First-principles data

* an extra Ru atom in amorphous Si4O5N2, charge +3, Fermi level at mid-gap, mean over cells' lowest sites: PBEsol on r²SCAN geometries (remark: not checked against measurements; a learned potential made the glass) insertion energy relative to bulk Ru 8.73 eV, E_sol (ref. free Ru atom) 0.96 eV